First-principles data

compound, symmetry, method, result
BrPS2Zn4, "Pmn21, No. 31", HSE06 hybrid DFT, magnetic moment per atom 0.0 μB/atom
AlBCu2S4, "I-4, No. 82", "a calculation of effective masses (r²SCAN on HSE06's structure, without spin-orbit coupling)", absolute CBM offset between spin channels 0.00 eV; splitting between the lowest and next conduction bands at the conduction band minimum 0.65 eV; minimum VB1–VB2 splitting over states near the VBM 0.13 eV; lowest hole effective mass in any crystal direction 1.56 m₀; effective hole mass mh* along the direction of largest mass 1.83 m₀; absolute VBM offset between spin channels 0.00 eV
B3S6Sb, "P-1, No. 2", "the study of doping limits (r²SCAN+rVV10, against HSE06's band edges)", "upper limit of the Fermi level under n-type doping, measured down from the CBM 0.63 eV"
Co4MnTaTi2, "P4/mmm, No. 123", r2SCAN meta-GGA, magnetic moment per atom 1.0 μB/atom